DFT results

transition-state theory on r2SCAN+rVV10 predicts that the reaction SiH3Cl(g) → SiH3* + Cl* (dissociative adsorption) at two top atoms that face each other across a trough (bare Si and bare Si) on otherwise H-covered Si(110) (1.25 nm² cell) (remark: this method missed its lab check on barriers) has a log10 of the rate of crossing the barrier in s⁻¹ (from the gas at 1 Torr, per free site, 400 °C) of 0.9, a log10 of the rate of crossing the barrier in s⁻¹ (from the gas at 1 Torr, per free site, 600 °C) of 1.4, a log10 of the rate of crossing the barrier in s⁻¹ (from the gas at 1 Torr, per free site, 800 °C) of 1.8, a log10 of the rate of crossing the barrier in s⁻¹ (from the gas at 1 Torr, per free site, 1000 °C) of 2.0, a log10 of the rate constant of crossing the barrier in s⁻¹ (from the adsorbed state, 400 °C) of 9.1 and a log10 of the rate constant of crossing the barrier in s⁻¹ (from the adsorbed state, 600 °C) of 9.8.
transition-state theory on rev-vdW-DF2//r2SCAN+rVV10 predicts that the reaction O-Sn(NMe2)2(OH)* + H2O → O-Sn(NMe2)(OH)2* + HNMe2 (co-reactant's ligand exchange; following O-H* + Sn(NMe2)4 → O-Sn(NMe2)3* + HNMe2 and then O-Sn(NMe2)3* + H2O → O-Sn(NMe2)2(OH)* + HNMe2; the grafted Sn is bonded to one O of the surface) on (101) surface of α-cristobalite SiO2 with 4.9 Q³ silanols per nm² (lateral cell size 1.63 nm²) (remark: r2SCAN+rVV10 missed its lab check on barriers; the products lie above the transition state) has a log10 of the rate of crossing the barrier in s⁻¹ (from the gas at 1 Torr, per free site, 200 °C) of 4.6, a log10 of the rate of crossing the barrier in s⁻¹ (from the gas at 1 Torr, per free site, 300 °C) of 3.8, a log10 of the rate of crossing the barrier in s⁻¹ (from the gas at 1 Torr, per free site, 400 °C) of 3.3, a log10 of the rate constant of crossing the barrier in s⁻¹ (from the adsorbed state, 100 °C) of 8.0, a log10 of the rate constant of crossing the barrier in s⁻¹ (from the adsorbed state, 200 °C) of 8.8 and a log10 of the rate constant of crossing the barrier in s⁻¹ (from the adsorbed state, 300 °C) of 9.3.
transition-state theory on r2SCAN+rVV10 predicts that the etch step (*NH)2(*O)Si(OH) + HCl(g) → (*NH)2(*O)SiCl + H2O(g) (HCl replacing OH) on amorphous Si2N2O surface with 1.7 NH2/nm², 3.4 OH/nm² and 3.4 NH/nm² (Si site with initial bond lengths Si-O 1.62, 1.66 Å and Si-N 1.70, 1.73 Å, breaking the 1.62 Å bond, 1.18 nm² cell) (remark: this method missed its lab check on barriers; its edge-sharing tetrahedra may be unusually reactive; one patch of a glass that a learned potential made; one site of one small amorphous model; the surface is metastable, as it has a lower form) has a log10 of the rate of crossing the barrier in s⁻¹ (from the gas at 1 Torr, per free site, 250 °C) of -6.6 and a log10 of the rate of crossing the barrier in s⁻¹ (from the gas at 1 Torr, per free site, 600 °C) of -2.8.
transition-state theory on HSE06-D3(BJ)//r2SCAN+rVV10 gives the reaction O-InMe(dmp)* + H2O → O-In(OH)(dmp)* + CH4 (co-reactant's ligand exchange; following O-H* + InMe2(dmp) → O-InMe(dmp)* + CH4; the grafted In is bonded to one O and one OH of the surface; dmp = 3-dimethylaminopropyl) on wurtzite ZnO(0001) with a bridging hydroxyl coverage of 5.6 OH/nm² (lateral cell area of 1.08 nm²) (remark: r2SCAN+rVV10 missed its lab check on barriers; a higher saddle may lie on the way; other bonds change too; the polar slab has an unscreened field; the reference surface relaxed to a lower form) a log10 of the rate of crossing the barrier in s⁻¹ (from the gas at 1 Torr, per free site, 200 °C) of -4.1, a log10 of the rate of crossing the barrier in s⁻¹ (from the gas at 1 Torr, per free site, 300 °C) of -3.0, a log10 of the rate of crossing the barrier in s⁻¹ (from the gas at 1 Torr, per free site, 400 °C) of -2.2, a log10 of the rate constant of crossing the barrier in s⁻¹ (from the adsorbed state, 100 °C) of -6.9, a log10 of the rate constant of crossing the barrier in s⁻¹ (from the adsorbed state, 200 °C) of -2.6 and a log10 of the rate constant of crossing the barrier in s⁻¹ (from the adsorbed state, 300 °C) of 0.3.
transition-state theory on HSE06-D3(BJ)//r2SCAN+rVV10 predicts that the reaction Ge2H6(g) → Ge2H5* + H* (dissociative adsorption; Ge2H5 goes to the Sn atom and H to the Ge atom) at neighbouring atoms of two dimers in one row (bare Ge and bare Sn) on clean germanium (001) surface with a 2×1 reconstruction (lateral cell area of 2.56 nm²) (remark: r2SCAN+rVV10 missed its lab check on barriers) has a log10 of the rate of crossing the barrier in s⁻¹ (from the gas at 1 Torr, per free site, 300 °C) of 1.7, a log10 of the rate of crossing the barrier in s⁻¹ (from the gas at 1 Torr, per free site, 400 °C) of 1.7, a log10 of the rate of crossing the barrier in s⁻¹ (from the gas at 1 Torr, per free site, 500 °C) of 1.7, a log10 of the rate constant of crossing the barrier in s⁻¹ (from the adsorbed state, 300 °C) of 6.4, a log10 of the rate constant of crossing the barrier in s⁻¹ (from the adsorbed state, 400 °C) of 7.3 and a log10 of the rate constant of crossing the barrier in s⁻¹ (from the adsorbed state, 500 °C) of 7.9.
transition-state theory on HSE06-D3(BJ)//r2SCAN+rVV10 with a ωB97M-V cluster correction predicts that the reaction N-H* + WF6 → N-WF5* + HF (first ligand exchange) on β-Si3N4(10-10) with respective NH2 and NH surface densities of 4.5 and 4.5 nm⁻² (lateral cell size 1.32 nm²) (remark: r2SCAN+rVV10 missed its lab check on barriers; other bonds change too) has a log10 of the rate of crossing the barrier in s⁻¹ (from the gas at 1 Torr, per free site, 200 °C) of 3.4, a log10 of the rate of crossing the barrier in s⁻¹ (from the gas at 1 Torr, per free site, 300 °C) of 3.0, a log10 of the rate of crossing the barrier in s⁻¹ (from the gas at 1 Torr, per free site, 400 °C) of 2.6, a log10 of the rate constant of crossing the barrier in s⁻¹ (from the adsorbed state, 100 °C) of 1.0, a log10 of the rate constant of crossing the barrier in s⁻¹ (from the adsorbed state, 200 °C) of 3.6 and a log10 of the rate constant of crossing the barrier in s⁻¹ (from the adsorbed state, 300 °C) of 5.3.
transition-state theory on rev-vdW-DF2//r2SCAN+rVV10 gives the etch step *TiF + HCl(g) → *TiF-Cl + H (on 1 O), where Cl is shared with Ti (HCl splitting its H-Cl bond) on fluorinated anatase TiO2(101), with 5.2 terminal F and 5.2 bridging F per nm² (at a site with one Ti that starts bonded to O at 1.86, O at 1.93, O at 1.93, O at 1.96, O at 2.00 and F at 1.98 Å, 1.16 nm² cell) (remark: not checked against measurements; a lower path may exist) a log10 of the rate of crossing the barrier in s⁻¹ (from the gas at 1 Torr, per free site, 25 °C) of -28.1, a log10 of the rate of crossing the barrier in s⁻¹ (from the gas at 1 Torr, per free site, 250 °C) of -15.1, a log10 of the rate of crossing the barrier in s⁻¹ (from the gas at 1 Torr, per free site, 600 °C) of -8.2, a log10 of the rate constant of crossing the barrier in s⁻¹ (from the adsorbed state, 25 °C) of -21.5 and a log10 of the rate constant of crossing the barrier in s⁻¹ (from the adsorbed state, 250 °C) of -7.6.
transition-state theory on HSE06-D3(BJ)//r2SCAN+rVV10 gives the reaction O-SiH(NMe2)2* + H2O → O-SiH(NMe2)(OH)* + HNMe2 (co-reactant's ligand exchange; following O-H* + SiH(NMe2)3 → O-SiH(NMe2)2* + HNMe2; the grafted Si is bonded to one O of the surface) on hydroxylated α-Al2O3(0001), with 15.3 bridging OH per nm² (1.37 nm² cell) (remark: r2SCAN+rVV10 missed its lab check on barriers; a higher saddle may lie on the way) a log10 of the rate of crossing the barrier in s⁻¹ (from the gas at 1 Torr, per free site, 100 °C) of -16.9, a log10 of the rate of crossing the barrier in s⁻¹ (from the gas at 1 Torr, per free site, 200 °C) of -12.9, a log10 of the rate of crossing the barrier in s⁻¹ (from the gas at 1 Torr, per free site, 300 °C) of -10.3, a log10 of the rate of crossing the barrier in s⁻¹ (from the gas at 1 Torr, per free site, 400 °C) of -8.5, a log10 of the rate constant of crossing the barrier in s⁻¹ (from the adsorbed state, 100 °C) of -14.6 and a log10 of the rate constant of crossing the barrier in s⁻¹ (from the adsorbed state, 200 °C) of -9.0.
transition-state theory on rev-vdW-DF2//r2SCAN+rVV10 gives the reaction H2(g) + CH3* → H* + CH4(g) (exchange with a surface group; the molecule's H atom bonds to the surface group's C atom, and the rest of the molecule stays on the surface) at a surface In atom on otherwise clean InN(10-10) surface (H bonded to a neighbouring N, A = 1.61 nm² per cell) (remark: not checked against measurements) a log10 of the rate of crossing the barrier in s⁻¹ (from the gas at 1 Torr, per free site, 400 °C) of -4.3, a log10 of the rate of crossing the barrier in s⁻¹ (from the gas at 1 Torr, per free site, 550 °C) of -3.0 and a log10 of the rate of crossing the barrier in s⁻¹ (from the gas at 1 Torr, per free site, 700 °C) of -2.0.